Calculated properties

We ran DFT (r2SCAN) on an In atom (bonded to 6 O; 3.49 Å from the defect) at interstitial H (charge -1; as H on metal; nearest metals Zn at 1.6 Å, Ga at 2.0 Å, Zn at 3.0 Å, Zn at 3.1 Å and In at 3.2 Å) in InGaZnO$_{4}$ in a low-density amorphous state at 5.53 g/cm³ (remark: such values missed their lab check, which had only other elements; a learned potential made the glass; usually not the lowest form at this charge) and found that its ¹¹⁵In quadrupolar coupling constant C_Q is 225 MHz and its EFG asymmetry parameter η is 0.89.